First-principles data

| Formula | Symmetry | System | Theory | Remark | E_b (Marcus), electron capture, q = 0 [eV] | Marcus-theory energy barrier to hole capture, initial charge -1 [eV] |
|---|---|---|---|---|---|---|
| HfO2 | Pca21 | W on Hf's site, net spin 2 μB at charge 0 and 3 μB at charge -1 | DD-r2SCAN | such barriers missed their lab check, and real ones can be far lower | 0.01 | 2.41 |